[PBE+D3] indium(II) sulfide (InS) (P6₃/mmc), atomically thin sheet, 2 layers: ionization potential (IP) = 5.97 eV